Computed values

cubic RhCu₇ in #225, neutral missing copper atom (next to 10 Cu and 2 Rh), 32-atom simulation cell | PBEsol | density of states within about 0.4 eV of the Fermi level: 0.525 states/eV per atom
orthorhombic Hf₄IrZn₃ in #47, neutral missing hafnium atom (next to 6 Hf, 4 Ir and 4 Zn), 32-atom simulation cell | PBEsol | density of states within about 0.4 eV of the Fermi level: 0.546 states/eV per atom
tetragonal Ta₃WMo₂ in #123 | r2SCAN+SOC | density of states within about 0.2 eV of the Fermi level: 0.698 states/eV per atom
CuAu2Te4 in C2/m, Br substituting for Te (7-fold site), 1 in 16 | GAM | density of states within about 0.4 eV of the Fermi level: 0.491 states/eV per atom
HfPtGe in Pnma | HSE06 | volume: 17 Å³/atom
In2Ga2S5Se in C2 | r2SCAN | mean electron mass: 0.08 m_e
tetragonal FrAuI₂Cl in #139 | PBEsol | hole mass (harmonic mean over directions): 0.158 m_e
Al4PAs2Sb in I-42m, (100) surface, 11.5 Å film | HSE06 | calculated smallest direct gap: 1.054 eV